PET-OMAD-S (machine-learned potential) run on rhombohedral ordered Al0.75Ga0.25Sb0.25As0.75 (No. 160) finished: shear modulus (VRH average) = 34.21 GPa, Young's modulus E in the Hill approximation = 86.56 GPa, frequency of the highest optical mode at Γ in the computed cell = 362.6 cm⁻¹, mixing energy relative to Al3GaSb4 and Al3GaAs4 in the P-43m structure = 21.14 meV per atom
rev-vdW-DF2 run on rhombohedral SnSb2Te4 (No. 166), nanosheet, 1-layer finished: calculated smallest valence-to-conduction band gap at the same k-point = 0.829 eV
DFT-LDA run on Ge2SeTe (P21/m), sheet, 2 layers finished: ionization potential = 4.35 eV
r²SCAN run on monoclinic KSbSe2 (001) (No. 13), 12.5 Å thick film finished: electron affinity (EA) = 3.64 eV
GGA-PBEsol run on monoclinic ordered Al1.5Ga0.5O3 (No. 8) finished: theoretical density = 4.201 g/cc, average nearest-neighbor distance = 1.800 Å, lattice parameter a = 11.96 Å, b lattice parameter = 2.958 Å, lattice constant c = 5.677 Å, lattice parameter β (conventional cell) = 103.8 °
GGA-PBE run on bcc indium (001), 9.5 Å thick film finished: vacuum work function = 3.85 eV [lab value: In (I4/mmm): work function = 4.2 eV]
DFT-LDA run on In3GaTe4 (Pm), sheet, 2 layers finished: me* = 0.12 m_0
GGA-PBE run on tetragonal indium antimonide (No. 123) (remark: doubtful: the cell and its end members may not have kept one structure) finished: enthalpy of mixing ΔH_mix with respect to pure I4/mmm indium and I4/mmm antimony = -27.74 meV per atom
GGA-PBEsol run on Sn2GeSeTe2 (P3m1), (11-20) surface, 4.3 Å film finished: average nearest-neighbor distance = 2.745 Å, slab thickness d between the centres of the outermost atoms = 2.190 Å, shortest interatomic distance = 2.538 Å
GGA-PBEsol run on monoclinic SnPbSi2O8 (No. 6) finished: hole eff. mass (directional harmonic avg.) = 2.755 m_0
DFT-LDA run on rhombohedral GaAlNAs (No. 160), V(Ga) (q = 0), 28-atom simulation cell, with respect to the elemental phases (remark: doubtful: it includes the strain energy of another functional's geometry) finished: energy of formation = 1.35 eV
GGA-PBEsol run on CoAl5, (001)-oriented slab, ≈13-Å-thick layer, film plane {111} in the underlying cubic frame, outermost Al exchanged for Fe finished: average nearest-neighbor distance = 2.456 Å, thickness d from the bottommost to the topmost atom = 10.63 Å, nearest-neighbour distance from a substitution site to the rest of the slab = 2.420 Å
r²SCAN run on Pb2SnSe3 (Immm), (100) surface, 6.4 Å film finished: surface energy σ = 0.54 J/m^2
PBE+U run on orthorhombic TiNbO4 (010) (No. 65), 10.1 Å thick film finished: density of states within about 0.2 eV of the Fermi energy = 0.495 states/eV per atom
DFT-LDA run on ZrOS (P213), (001) surface, 8.5 Å film finished: ionization potential = 5.01 eV
RPBE run on tetragonal KCdSb (100) (No. 129), 9.6 Å thick film finished: surface energy σ = 0.30 J/m^2
GGA-PBEsol run on ZrHfO4 (P21/m) finished: mean atomic volume = 11.5 Å³/atom
GGA-PBE run on rhombohedral lithium osmate (11-20) (No. 167), 10.2 Å thick film (remark: doubtful: it includes the strain energy of another functional's geometry) finished: surface energy σ = 1.24 J/m^2
r²SCAN run on R8 silicon (10-10), H-terminated 3.4 Å slab (remark: doubtful: it includes the strain energy of another functional's geometry) finished: surface energy referenced to the bulk and molecular H2 = -0.012 J/m^2
GGA-PBE run on tetragonal bismuth oxyselenide (101) (No. 139), 11.2 Å thick film finished: electron affinity (EA) = 3.24 eV
PBE0@PBE run on Pb3SSe2 (Immm), (010) surface, 9.1 Å film finished: calculated smallest valence-to-conduction band gap at the same k-point = 2.041 eV
r²SCAN run on tetragonal WSiO4 (No. 119), Sb(W), 1 of 4 replaced finished: total spin moment ms of the cell = 1 μ_B, maximum local spin moment = 0.306 μ_B
HSE06@PBE run on BiSbTe3, Bi(Sb) (q = 0) in a sheet, 20-atom simulation cell finished: calculated max. energy gap near EF = 1.240 eV, calculated highest occupied to lowest unoccupied eigenvalue gap = 1.240 eV
optB88-vdW run on trigonal ordered PtSe1.25Te0.75 (No. 156), As(Te) (site 1 of 3), 1 of 9 replaced (remark: doubtful: it includes the strain energy of another functional's geometry) finished: substitution energy E_sub = 0.03 eV
BLYP run on alpha-cristobalite-like carbon dioxide (001) (No. 92), 9.9 Å thick film finished: ionization potential = 9.10 eV
Stillinger-Weber (force field) run on trigonal Cd2HgS2Se (No. 156) finished: single-crystal elastic constant C44 = 29.15 GPa
SevenNet-0 (machine-learned potential) run on Pt4S3Se5 (P3m1), neutral Pt vacancy (site 2 of 4), 36-atom cell, from the pure elements (remark: doubtful: it includes the strain energy of another functional's geometry) finished: energy of formation = 1.96 eV
PW91 run on gold, (111)-oriented slab, ~12 Å thick finished: vacuum work function = 5.22 eV
GGA-PBEsol run on R-Nb2O5 (C2/m), (100) surface, 6.4 Å film finished: surface energy σ = 0.79 J/m^2
GGA-PBEsol run on CoFe (Cmmm), (100) surface, 4.2 Å film finished: net magnetic moment μ = 2.29 Bohr magnetons per atom
GGA-PBEsol run on trigonal K2NaCl3 (No. 164), +1.5% in-plane biaxial strain, (0001)-oriented (pseudocubic {111}) (remark: doubtful) finished: lattice constant c = 10.29 Å
SevenNet-0 (machine-learned potential) run on rhombohedral zinc silicon phosphide (No. 160), O(P) (next to 1 Si and 3 Zn), 1 of 14 replaced finished: substitution energy E_sub = -2.78 eV